monoclinic In3Bi2SbS6 (Cm) by HSE06 (remark: doubtful: it includes the strain energy of another functional's geometry) → energy of mixing from InBiS2 and InSbS2 in the R3m structure -14.46 meV/atom